Simulation summary

Task: estimate the WC result for the wurtzite ZnSe(10-10) surface (13.8 Å thin film).
Answer: EA 4.06 eV
In the lab, ZnSe (F-43m) shows an electron affinity of 4.09 eV (approximate value).

Task: estimate the DFT (PBEsol) result for the InGaP₂(11-20) surface [P3m1, no. 156] (6.0 Å thin film).
Answer: EA 4.51 eV

Task: estimate the DFT (PBE) result for the Al₆As₄SbP(010) surface [Cm, no. 8] (12.3 Å thin film).
Answer: EA 4.30 eV

Q: What does DFT (r2SCAN) give for the rock-salt SnTe(001) surface [Fm-3m, no. 225] (6.3 Å thin film)?
A: The EA is 3.24 eV.
Measurements on SnTe (cubic, Fm-3m) find an electron affinity of 4.5 eV (298 K).

Q: What does PBE+D4 give for a 2D slab of delta-GaSe [P6₃mc, no. 186] (number of layers: 1)?
A: The EA is 3.87 eV.
Measurements on GaSe (phase not stated) find an electron affinity of 3.35 eV.

Q: What does DFT (PBEsol) give for the Li₂Ag₂Cl₃Br(11-20) surface [R3m, no. 160] (9.5 Å thin film)?
A: The EA is 3.94 eV.

Q: What does DFT (PBEsol) give for the alpha-quartz GeO₂(0001) surface [P3₂21, no. 154] (9.6 Å thin film)?
A: The EA is 5.06 eV.

Q: What does hybrid DFT (HSE06) give for the Mg₅ZnO₆(010) surface [Cmmm, no. 65] (6.3 Å thin film)?
A: The EA is 1.73 eV.